First-principles data

When the elementary step CH3CH2OH* ⟶ CH2CH2OH* + H* on a Ru(0001) surface precovered with trimethylenemethane, C(CH2)3, at 2.9 nm⁻² (1.02 nm² cell, tmm: trimethylenemethane) is calculated with harmonic transition-state theory on r2SCAN+rVV10//rev-vdW-DF2 (remark: the same calculation in rev-vdW-DF2 missed its lab check on clean surfaces' barriers), the log10(kf/s⁻¹) at 200 °C is 0.2, the log10(kf/s⁻¹) at 300 °C is 1.9, the log10(kf/s⁻¹) at 400 °C is 3.1, the log10 of the backward rate constant in site⁻¹ s⁻¹ at 300 °C and unit coverages is 4.7 and the log10 of the reactive sticking coefficient at 300 °C, neglecting site blocking by the layer is -10.6. We ran harmonic transition-state theory on optB88-vdW//rev-vdW-DF2 on the surface reaction Ir(hfac)(CO)2* -> Ir(hfac)(CO)* + CO* over the (111) facet of Ir precovered with 23.0 B per nm² (1.61 nm² cell, hfac: hexafluoroacetylacetonate) (remark: the same calculation in rev-vdW-DF2 missed its lab check on clean surfaces' barriers; the surface itself rearranges; the layer rearranges into a higher form than its reference, and a lower one may exist; the layer has a lower arrangement that the search missed; the search may have missed a lower arrangement of the layer; may be too fast, as any rise to the separated fragments isn't counted) and found that its log10(kf/s⁻¹) at 200 °C is 5.9, its log10(kf/s⁻¹) at 300 °C is 7.3 and its log10(kf/s⁻¹) at 400 °C is 8.4. We ran harmonic transition-state theory on rev-vdW-DF2 on the reaction Rh(CH2CHCHCH2)(Cp)* → Rh(CH2CHCCH2)(Cp)* + H* on Rh(111) precovered with 10.2 O per nm² (supercell area of 1.57 nm²) (remark: this method missed its lab check on clean surfaces' barriers; an adsorbate's ring lies on the surface, and has nearly left its metal; may be too fast, as any rise to the separated fragments isn't counted) and found that its log10(kf/s⁻¹) at 200 °C is 3.1, its log10(kf/s⁻¹) at 300 °C is 5.1 and its log10(kf/s⁻¹) at 400 °C is 6.6. When the reaction MoI4* + H* → MoI3* + HI* on Mo(110) precovered with 10.7 H per nm² (1.12 nm² cell) is calculated with harmonic transition-state theory on optB88-vdW//rev-vdW-DF2 (remark: the same calculation in rev-vdW-DF2 missed its lab check on clean surfaces' barriers; it may split as it lands; the barrier may be too high, as the path starts above the reactants' lowest state; close to its periodic image, so may depend on the cell's size; only an estimate, as no saddle converged; may be too fast, as any rise to the separated fragments isn't counted), the log10 of the forward rate constant in site⁻¹ s⁻¹ at 200 °C and unit coverages is -11.9, the log10 of the forward rate constant in site⁻¹ s⁻¹ at 300 °C and unit coverages is -7.5 and the log10 of the forward rate constant in site⁻¹ s⁻¹ at 400 °C and unit coverages is -4.4.